First-principles data

KSrAs [P4/nmm]
functional: r²SCAN+rVV10
ΔE<sub>f</sub>: -0.95 eV atom⁻¹

MgHg2 [Fddd]
functional: r2SCAN
ΔE<sub>f</sub>: -0.13 eV atom⁻¹
observed: MgHg2 (I4/mmm): formation enthalpy = -60.5 kJ/mol (298 K, Knudsen effusion mass spectrometry)

Cs<sub>2</sub>F<sub>4</sub>Mg [I4/mmm, tetragonal]
functional: r2SCAN
ΔE<sub>f</sub>: -3.34 eV atom⁻¹

CuRbTe<sub>2</sub> [P4/nmm, tetragonal]
functional: r²SCAN+rVV10
ΔE<sub>f</sub>: -0.57 eV atom⁻¹

Sr4Sb2O [I4mm]
functional: r2SCAN
ΔE<sub>f</sub>: -1.82 eV atom⁻¹

Al<sub>2</sub>LaLuO<sub>6</sub> [Pmc2<sub>1</sub>, orthorhombic]
functional: r2SCAN
ΔE<sub>f</sub>: -3.57 eV atom⁻¹

CaPaP2 [R-3m]
functional: r2SCAN
ΔE<sub>f</sub>: -1.45 eV atom⁻¹

AuAlGeSe4 [Pccm]
functional: r2SCAN
ΔE<sub>f</sub>: -0.51 eV atom⁻¹

BaCrH3 [Pm-3m]
functional: r²SCAN+rVV10
ΔE<sub>f</sub>: -0.32 eV atom⁻¹

Hf2NbIn [P4/mmm]
functional: r²SCAN+rVV10
ΔE<sub>f</sub>: -0.19 eV atom⁻¹

RbSn2I2F [P-3m1]
functional: r²SCAN+rVV10
ΔE<sub>f</sub>: -1.02 eV atom⁻¹

Cl<sub>6</sub>Cs<sub>2</sub>Mn [Fm-3m, cubic]
functional: r²SCAN+rVV10
ΔE<sub>f</sub>: -1.86 eV atom⁻¹

antifluorite rubidium monoxide [Fm-3m, cubic]
functional: r2SCAN
ΔE<sub>f</sub>: -1.06 eV atom⁻¹
observed: formation enthalpy = -330 kJ/mol (antifluorite, 298 K)

AlLa<sub>3</sub>MgS<sub>7</sub> [P6<sub>3</sub>, hexagonal]
functional: r2SCAN
ΔE<sub>f</sub>: -2.16 eV atom⁻¹

Pd2Te2I [Cmmm, No. 65]
functional: r²SCAN+rVV10
ΔE<sub>f</sub>: -0.22 eV atom⁻¹

Ag<sub>3</sub>SbTe<sub>4</sub> [I-42m, tetragonal]
functional: r2SCAN
ΔE<sub>f</sub>: -0.06 eV atom⁻¹

RbCaIrH6 [P3m1]
functional: r2SCAN
ΔE<sub>f</sub>: -0.55 eV atom⁻¹

C<sub>22</sub>Cd<sub>5</sub>Ta<sub>22</sub> [I4/mmm, tetragonal]
functional: r2SCAN
ΔE<sub>f</sub>: -0.58 eV atom⁻¹

tin(II) sulfide [Cmmm, orthorhombic]
functional: r²SCAN+rVV10
ΔE<sub>f</sub>: -0.40 eV atom⁻¹
observed: SnS (Pnma): formation enthalpy = -100 kJ/mol, or -0.518 eV/atom (298 K)

yttrium(III) sulfide [R-3c, rhombohedral], nonmagnetic calculation
functional: r²SCAN+rVV10
ΔE<sub>f</sub>: -2.40 eV atom⁻¹
observed: Y2S3 (P21/m): formation enthalpy = -1180 kJ/mol, or -2.446 eV/atom (298 K)

CuK<sub>2</sub>Se<sub>4</sub>Ta [Fddd, orthorhombic]
functional: r²SCAN+rVV10
ΔE<sub>f</sub>: -1.09 eV atom⁻¹

Au<sub>2</sub>In<sub>2</sub>Li<sub>3</sub>Na [P-4m2, tetragonal]
functional: PBEsol
ΔE<sub>f</sub>: -0.40 eV atom⁻¹

As<sub>2</sub>Si<sub>2</sub>Te [Imm2, orthorhombic]
functional: HSE06
ΔE<sub>f</sub>: -0.04 eV atom⁻¹

CaLuNi2Ge4 [Amm2]
functional: r2SCAN
ΔE<sub>f</sub>: -0.60 eV atom⁻¹